Simulation summary

formula & symmetry & system & functional & result \\
\hline
chalcopyrite AgAlS2 & - & Ir_Al, 1 out of 8 & PET-OMat-S (machine-learned potential) & substitution energy E_sub 4.41 eV \\
ordered Hf0.5Zr0.5S1.25Te0.75 & No. 1 & neutral V_S (site 2 of 5), pure-element reservoirs, 24-atom supercell & rev-vdW-DF2 & energy of formation 4.14 eV \\